Simulation summary

Si–N bond cleavage by H3PO4 together with H3O⁺ in the silicon nitride cluster model Si(NH2)2F-N(SiH3)2 in aqueous solution, associative reaction path, 1 M etchant as a preformed complex, 3 added explicit waters by LC-ωPBE-D3(BJ)/SMD//B3LYP-D4 (remark: this method missed its lab check) → Gibbs free energy change from the isolated reactants to the fifth transition state, which involves 2 hydrogen transfers, at 25 °C -70.3 kJ/mol, ΔG for forming the fifth intermediate, an adduct, from the separate reactants at 25 °C -104.1 kJ/mol, ΔG(isolated reactants → TS6) at 25 °C with the Si-N bond breaking in TS6 -76.6 kJ/mol, Gibbs free energy of the product complex relative to the separated reactants at 25 °C -101.0 kJ/mol